DFT results

- Br6K2SnSr (R3), neutral missing Br atom (VBr) (site 1 of 2), 30-atom cell, chemical potentials of the pure elements: PBEsol+D3(BJ) (remark: doubtful: it includes the strain energy of another functional's geometry) formation energy E_f 3.99 eV
- BaScTe3(110) surface (C2/m), 11.0 Å thick: PBEsol electron affinity 2.89 eV
- HfPt2O6 (P-31m), (10-11) surface, 12.5 Å film: r2SCAN+D3(BJ) surface formation energy 1.86 J/m2
- AsKNa2S4 (I-42m), neutral missing As atom (VAs), 32-atom cell, chemical potentials of the pure elements: HSE06 (remark: doubtful: it includes the strain energy of another functional's geometry) formation energy E_f 5.64 eV